DFT-HSE06 predicts that substitutional magnesium on the aluminum site (Mg_Al) in AlAsGa2Sb2 [Cm] (1-in-6 replacement) (remark: doubtful: it includes the strain energy of another functional's geometry) has a substitutional energy of 0.8 eV.
DFT-r2SCAN gives P substituting for As (next to 6 Rh and 3 Sc) in ScRhAs [P31m] (1 in 9) a substitutional energy of -0.6 eV.
PET-OMat-S (machine-learned potential) predicts that substitutional tantalum on the niobium site (Ta_Nb) in CGaNbTi [P-6m2] (1-in-8 replacement) has a substitutional energy of -0.1 eV.
r2SCAN+D3(BJ)-ATM predicts that Ge substituting for In (14-fold site) in Y5AgIn4 [P4/mmm] (1 in 16) has a substitutional energy of -0.1 eV.
DFT-HSE06 predicts that substitutional palladium on the nickel site (Pd_Ni) (next to 1 Pt and 7 Si) in Ni3PtSi5 [P3m1] (1-in-12 replacement) has a substitutional energy of 0.2 eV.
SOGGA gives substitutional ruthenium on the copper site (Ru_Cu) in delafossite copper indium oxide (1-in-7 replacement) a substitutional energy of 2.8 eV.
DFT-r2SCAN predicts that substitutional bromine on the selenium site (Br_Se) (site 2 of 3) in a sheet of Hf2PtSe3Te3 (1-in-9 replacement) (remark: doubtful) has a substitutional energy of -0.4 eV.
DFT-HSE06 predicts that Cu substituting for Zn (site 3 of 4) in Cd3Zn4O7 [Cm] (1 in 12) has a substitutional energy of 2.2 eV.
PET-MAD-S 1.6 (machine-learned potential) predicts that substitutional yttrium on the lanthanum site (Y_La) in La3Pt4 [R-3] (1-in-12 replacement) has a substitutional energy of -0.1 eV.
SOGGA predicts that substitutional antimony on the molybdenum site (Sb_Mo) in HfMoO4 [I4_1/amd] (1-in-4 replacement) (remark: doubtful: it includes the strain energy of another functional's geometry) has a substitutional energy of 1.2 eV.
DFT-r2SCAN predicts that substitutional sulfur on the arsenic site (S_As) (site 3 of 8) in Al3As8In5 [R3m] (1-in-24 replacement) has a substitutional energy of 0.5 eV.
DFT-HSE06 gives Pb substituting for Sc in AlB2-type ScB2 [P6/mmm] (1 in 8) a substitutional energy of 6.4 eV.